Calculated properties

Q: What does PET-OMat-S (machine-learned potential) give for Mg2HgZn3Se6 (space group P3m1) (remark: without LO-TO splitting)?
A: The maximum zone-center phonon frequency (no LO-TO splitting) is 312 cm⁻¹.